DFT results

* Al(CH3)3* → Al(CH3)2* + CH3* on D0₂₃ ZrAl3(110) (Al-terminated): RPBE//rev-vdW-DF2 (remark: this method puts whole depositions too far uphill) ΔE_r (each adsorbed species calculated separately) -0.11 eV